Task: estimate the PBEsol on HSE06 geometries result for the Sc_Si-Ga_Si complex in 4H-SiC [P6_3mc] (4H polytype, charge -1, spin 1/2, on the hexagonal site of Si and the quasi-cubic site of Si, about Cs symmetry, nucleus: Sc with 4 C at 2.10 to 2.17 Å, part of the defect, 2.12 Å from the atom with the most spin) (remark: not checked against measurements).
Answer: ⁴⁵Sc quadrupolar coupling constant CQ 9.53 MHz